Calculations on Mg7Se5Te2 (space group R3m) with MACE-MPA-0 (machine-learned potential) (remark: without LO-TO splitting) yield a top optical phonon of 302 cm-1.
Calculations on orthorhombic In₂AgSb (space group Amm2) with WC yield a mean Fermi velocity of 5.767 10⁵ m/s.